| crystal | system | method | remark | shortest Nb–N distance [Å] | mean per-bond change in bond vector at large distances from the dopants [Å] |
|---|---|---|---|---|---|
| a free-standing (001) film of 6 cation layers cut from monoclinic (P21/c) ZrO2 | 2×1 cell, bare, doped with 1 Nb for Zr and 1 N for O per 54 Å² cell, dopants in the middle layers | r2SCAN+rVV10 | not checked against measurements | 1.92 | 0.02 |